Simulation summary

r2SCAN gives an O atom (bonded to 2 In and 2 Ga; to 2 In and 1 Ga without the defect; 3.25 Å from the defect) at an O vacancy holding one H (charge -1; as H on metal; the missing O was bonded to 2 In and 1 Ga; nearest metals Ga at 1.7 Å, In at 1.8 Å, In at 2.2 Å, Ga at 3.1 Å and Ga at 3.4 Å) in amorphous InGaZnO_x (In/Ga/Zn molar ratio 3/2/1) (remark: such values missed their lab check; a learned potential made the glass; it may ionize in a larger cell; metals trap two of the electrons, and in HSE06 such forms are almost never as stable as charge +1) a C_Q(¹⁷O) of -2.39 MHz and a quadrupolar asymmetry parameter η$_Q$ of 0.41.